Calculated properties

a-In27Zn7.2Sn6O59.8 was studied in r²SCAN+rVV10 (remark: a learned potential made the glass), where its gravimetric density equals 6.656 g/cm3, its E-modulus equals 106.077 GPa, its ⟨CN_cation⟩ equals 5.397, its average distance between bonded atoms equals 2.120 Å and its formation energy per atom (E_form) equals -1.744 eV atom⁻¹. Within r²SCAN+rVV10, a-Hf26.7Ti6.7O66.7 (remark: a learned potential made the glass) is found to have a gravimetric density of 8.432 g/cm3, an E-modulus of 138.586 GPa, a ⟨CN_cation⟩ of 6.222, an average distance between bonded atoms of 2.072 Å and a formation energy per atom (E_form) of -3.638 eV atom⁻¹. a-Al–Si–O–N (22.9 at.% Al, 15.3 at.% Si, 55.6 at.% O and 6.2 at.% N) was studied in r²SCAN+rVV10 (remark: a learned potential made the glass), where its gravimetric density equals 2.931 g/cm3, its E-modulus equals 132.604 GPa, its ⟨CN_cation⟩ equals 4.281, its average distance between bonded atoms equals 1.754 Å and its formation energy per atom (E_form) equals -2.874 eV atom⁻¹. Within r2SCAN, FeTaB metallic glass (atomic ratio Fe:Ta:B = 69:5:26) (remark: a learned potential made the glass) is found to have a gravimetric density of 8.054 g/cm3, a mean coordination number of 12.035, an average distance between bonded atoms of 2.461 Å and a formation energy per atom (E_form) of -0.017 eV atom⁻¹. FeNbB metallic glass (atomic ratio Fe:Nb:B = 63:13:24) was studied in r2SCAN (remark: a learned potential made the glass), where its specific mass equals 7.46 g/cm3. WMoFeSi metallic glass (atomic ratio W:Mo:Fe:Si = 37:26:20:17) was studied in r2SCAN (remark: a learned potential made the glass), where its gravimetric density equals 12.409 g/cm3, its mean coordination number equals 12.587, its average distance between bonded atoms equals 2.767 Å and its formation energy per atom (E_form) equals 0.159 eV atom⁻¹. a-Ti16.7Ta14.2O69 was studied in r²SCAN+rVV10 (remark: a learned potential made the glass), where its gravimetric density equals 5.966 g/cm3, its E-modulus equals 106.619 GPa, its ⟨CN_cation⟩ equals 5.601, its average distance between bonded atoms equals 1.948 Å and its formation energy per atom (E_form) equals -3.151 eV atom⁻¹. a-GeTeSe (atomic ratio Ge:Te:Se = 48:29:23) was studied in r²SCAN+rVV10 (remark: a learned potential made the glass), where its specific mass equals 5.23 g/cm3. Within r2SCAN, Co4B metallic glass (remark: a learned potential made the glass) is found to have a gravimetric density of 8.385 g/cm3, a mean coordination number of 12.07, an average distance between bonded atoms of 2.394 Å and a formation energy per atom (E_form) of 0.041 eV atom⁻¹. Within r²SCAN+rVV10, a-GeSbTeSe (atomic ratio Ge:Sb:Te:Se = 25:17:14:44) (remark: a learned potential made the glass) is found to have a specific mass of 4.98 g/cm3. Within r²SCAN+rVV10, a-GeAsS (atomic ratio Ge:As:S = 42:20:38) (remark: a learned potential made the glass) is found to have a gravimetric density of 3.974 g/cm3, an E-modulus of 37.565 GPa, a mean coordination number of 3.017, an average distance between bonded atoms of 2.376 Å and a formation energy per atom (E_form) of -0.101 eV atom⁻¹. amorphous Ta74Ge17Ti9 oxide was studied in r²SCAN+rVV10 (remark: a learned potential made the glass), where its specific mass equals 6.67 g/cm3. Within r²SCAN+rVV10, a-GeAsSbTe (atomic ratio Ge:As:Sb:Te = 42:17:10:31) (remark: a learned potential made the glass) is found to have a specific mass of 5.45 g/cm3. Within r2SCAN, FeCoBP metallic glass (atomic ratio Fe:Co:B:P = 67:18:8:7) (remark: a learned potential made the glass) is found to have a specific mass of 7.51 g/cm3. TaNi metallic glass (atomic ratio Ta:Ni = 52:48) was studied in r2SCAN (remark: a learned potential made the glass), where its gravimetric density equals 13.971 g/cm3, its mean coordination number equals 12.383, its average distance between bonded atoms equals 2.750 Å and its formation energy per atom (E_form) equals -0.097 eV atom⁻¹. Within r²SCAN+rVV10, amorphous Si79Mg13Al8 oxide (remark: a learned potential made the glass) is found to have a specific mass of 2.45 g/cm3. a-Si–Ca–O–N (39.4 at.% Si, 2.5 at.% Ca, 11.6 at.% O and 46.5 at.% N) was studied in r²SCAN+rVV10 (remark: a learned potential made the glass), where its specific mass equals 2.97 g/cm3. amorphous Ga51Si30W19 oxide was studied in r²SCAN+rVV10 (remark: a learned potential made the glass), where its specific mass equals 4.30 g/cm3. a-Si23.3Ge10O66.7 was studied in r²SCAN+rVV10 (remark: a learned potential made the glass), where its gravimetric density equals 2.725 g/cm3, its E-modulus equals 62.548 GPa, its ⟨CN_cation⟩ equals 4.010, its average distance between bonded atoms equals 1.659 Å and its formation energy per atom (E_form) equals -2.581 eV atom⁻¹. a-SbTe (atomic ratio Sb:Te = 43:57) was studied in r²SCAN+rVV10 (remark: a learned potential made the glass), where its gravimetric density equals 5.870 g/cm3, its E-modulus equals 21.053 GPa, its mean coordination number equals 2.607, its average distance between bonded atoms equals 2.894 Å and its formation energy per atom (E_form) equals 0.011 eV atom⁻¹. Within r²SCAN+rVV10, a-AgGeTe (atomic ratio Ag:Ge:Te = 18:22:60) (remark: a learned potential made the glass) is found to have a gravimetric density of 6.189 g/cm3, an E-modulus of 31.030 GPa, a mean coordination number of 3.553, an average distance between bonded atoms of 2.783 Å and a formation energy per atom (E_form) of 0.039 eV atom⁻¹. amorphous B58Si20Al16P6 oxide was studied in r²SCAN+rVV10 (remark: a learned potential made the glass), where its gravimetric density equals 2.093 g/cm3, its E-modulus equals 44.148 GPa, its ⟨CN_cation⟩ equals 3.453, its average distance between bonded atoms equals 1.509 Å and its formation energy per atom (E_form) equals -2.700 eV atom⁻¹. Within r2SCAN, amorphous W67N28P5 (remark: a learned potential made the glass) is found to have a specific mass of 15.4 g/cm3. a-Sn23Ga8Zn5.5O63.5 was studied in r²SCAN+rVV10 (remark: a learned potential made the glass), where its specific mass equals 6.26 g/cm3.